Relaxed structures from a DFT study of AlH3(N(CH3)3) adsorbed on Al/Sc-terminated Al3Sc(111) precovered with 3.4 N(CH3)2 per nm²

They can include metastable forms and reference structures, such as a clean host or a free molecule. Learned potentials proposed many of the starting structures, and made any amorphous part.

A slab (Al49C11H36N5Sc16), relaxed in rev-vdW-DF2 with the first 32 atoms held:
117
Lattice="11.5808 0 0 -5.7904 10.0292 0 0 0 30" pbc="T T F"
Sc 0 0 6
Al 2.895 0 6
Sc 5.79 0 6
Al 8.686 0 6
Al -1.448 2.507 6
Al 1.448 2.507 6
Al 4.343 2.507 6
Al 7.238 2.507 6
Sc -2.895 5.015 6
Al 0 5.015 6
Sc 2.895 5.015 6
Al 5.79 5.015 6
Al -4.343 7.522 6
Al -1.448 7.522 6
Al 1.448 7.522 6
Al 4.343 7.522 6
Al 1.448 0.836 8.364
Al 4.343 0.836 8.364
Al 7.238 0.836 8.364
Al 10.133 0.836 8.364
Sc 0 3.343 8.364
Al 2.895 3.343 8.364
Sc 5.79 3.343 8.364
Al 8.686 3.343 8.364
Al -1.448 5.85 8.364
Al 1.448 5.85 8.364
Al 4.343 5.85 8.364
Al 7.238 5.85 8.364
Sc -2.895 8.358 8.364
Al 0 8.358 8.364
Sc 2.895 8.358 8.364
Al 5.79 8.358 8.364
Al 0.005 1.624 10.692
Sc 2.911 1.715 10.744
Al 5.799 1.651 10.685
Al 1.444 4.216 10.749
Al 2.908 6.634 10.692
Sc 5.805 6.742 10.728
Al -1.431 9.214 10.747
Al 4.35 9.211 10.702
Sc 8.673 1.704 10.76
Al 4.427 4.152 10.827
Al 7.285 4.254 10.76
Al -2.845 6.672 10.802
Sc 0.028 6.728 10.753
Al -4.272 9.172 10.788
Al 1.514 9.161 10.794
Al -1.392 4.155 10.884
Al 1.262 2.471 12.932
Al 6.98 2.554 12.957
Al 5.925 5.106 13.046
Al 4.101 7.48 12.965
Al -2.79 9.988 13.039
Al 3.006 10 13.017
Al 0.09 5.003 13.144
Al -1.514 7.454 13.137
Sc 2.943 4.895 13.211
Sc 0.1 9.948 13.162
Sc 5.811 9.861 13.159
Al 10.162 2.334 13.321
Al 4.336 2.378 13.425
Al -4.214 7.527 13.413
Sc -2.821 4.887 13.501
Al 1.394 7.392 13.503
N 6.278 8.414 14.879
N 1.217 8.849 14.92
H 0.976 0.493 15.01
N 9.547 3.139 14.983
N 3.678 3.485 14.964
H 7.732 2.011 15.13
H -0.866 9.45 15.078
H 1.794 2.503 15.219
H 5.243 6.603 15.267
H 5.606 4.316 15.392
H 3.258 8.495 15.381
H -0.131 3.974 15.486
H -3.049 5.438 15.543
C -4.94 9.605 15.647
C 0.07 9.34 15.684
C 8.492 2.495 15.769
C 2.635 2.89 15.815
C 5.718 7.432 15.813
C -0.966 3.426 15.945
C 4.72 3.92 15.912
C 2.321 8.757 15.886
Al -2.015 6.627 16.046
H 6.093 0.287 16.152
H -2.663 8.08 16.175
H -3.968 9.507 16.165
H -0.435 6.45 16.305
H 8.911 1.711 16.433
H 3.035 2.048 16.419
H -0.569 2.49 16.395
H 7.962 3.235 16.399
H 2.47 9.72 16.409
H 5.85 9.841 16.384
H 5.058 3.074 16.549
H 2.221 3.645 16.512
H 6.506 7.008 16.464
H 4.952 7.893 16.464
H -0.226 8.635 16.482
H 4.327 4.709 16.583
H 2.098 7.982 16.647
H -1.356 4.048 16.771
H 7.196 5.538 17.996
H 8.448 4.287 18.196
N -2.422 6.273 18.297
H -3.777 7.899 18.37
C 8.108 5.269 18.546
H -0.845 4.889 18.58
H -2.076 8.324 18.666
H -0.39 6.596 18.773
C -2.85 7.57 18.856
C -1.177 5.858 18.972
H 7.875 5.204 19.626
H -3.015 7.483 19.948
H -1.339 5.772 20.064

A slab (Al48C8H24N4Sc16), relaxed in rev-vdW-DF2 with the first 32 atoms held:
100
Lattice="11.5808 0 0 -5.7904 10.0292 0 0 0 30" pbc="T T F"
Sc 0 0 6
Al 2.895 0 6
Sc 5.79 0 6
Al 8.686 0 6
Al -1.448 2.507 6
Al 1.448 2.507 6
Al 4.343 2.507 6
Al 7.238 2.507 6
Sc -2.895 5.015 6
Al 0 5.015 6
Sc 2.895 5.015 6
Al 5.79 5.015 6
Al -4.343 7.522 6
Al -1.448 7.522 6
Al 1.448 7.522 6
Al 4.343 7.522 6
Al 1.448 0.836 8.364
Al 4.343 0.836 8.364
Al 7.238 0.836 8.364
Al 10.133 0.836 8.364
Sc 0 3.343 8.364
Al 2.895 3.343 8.364
Sc 5.79 3.343 8.364
Al 8.686 3.343 8.364
Al -1.448 5.85 8.364
Al 1.448 5.85 8.364
Al 4.343 5.85 8.364
Al 7.238 5.85 8.364
Sc -2.895 8.358 8.364
Al 0 8.358 8.364
Sc 2.895 8.358 8.364
Al 5.79 8.358 8.364
Sc 8.71 1.662 10.647
Al 0.014 1.756 10.749
Al 1.484 4.176 10.741
Al 4.31 4.193 10.749
Al -4.345 9.185 10.685
Al -1.433 9.191 10.735
Al 4.303 9.18 10.731
Sc 2.932 1.666 10.787
Al 5.803 1.71 10.787
Al -1.483 4.184 10.764
Al 7.255 4.191 10.84
Sc 5.768 6.65 10.764
Sc -0.004 6.683 10.765
Al 2.881 6.702 10.794
Al 1.443 9.195 10.764
Al -2.883 6.708 10.864
Al 0.015 4.863 12.943
Sc -0.004 0.045 12.994
Al 7.287 2.492 12.962
Al -4.388 7.655 13.011
Al -2.928 9.861 13.022
Al 1.424 2.514 13.123
Al 4.319 7.64 13.084
Al 8.699 0.025 13.165
Sc 5.747 0.062 13.194
Al -1.435 2.542 13.169
Al 1.46 7.67 13.152
Al 5.802 4.872 13.315
Al 4.435 2.558 13.422
Sc 2.884 5.095 13.435
Al -1.329 7.544 13.392
Sc -2.935 5.149 13.512
N 4.581 1.22 14.911
N 6.843 5.29 14.963
N -1.814 6.52 15.027
H 6.693 0.824 15.12
H -0.045 5.311 15.205
H 2.484 1.358 15.3
H 8.264 3.686 15.26
H 5.641 7.011 15.335
N 2.735 5.739 15.394
H -3.386 7.885 15.514
H 2.341 3.667 15.609
H 3.066 7.81 15.649
C 5.752 0.889 15.723
C 3.427 1.131 15.821
C 7.46 4.255 15.793
C -0.742 5.903 15.821
C 6.048 6.137 15.866
C -2.541 7.364 15.987
H 6.739 3.478 16.109
C 2.466 4.575 16.226
C 2.816 6.913 16.235
H 3.335 0.12 16.255
H 5.197 5.564 16.274
H -0.139 6.671 16.345
H -0.185 9.959 16.252
H -1.864 8.126 16.424
H 5.972 1.662 16.486
H -1.164 5.225 16.587
H 3.539 1.85 16.656
H 7.911 4.699 16.698
H 6.651 6.505 16.712
H 1.538 4.691 16.826
H -2.92 6.759 16.829
H 1.858 7.107 16.762
H 3.294 4.379 16.943
H 3.583 6.796 17.03
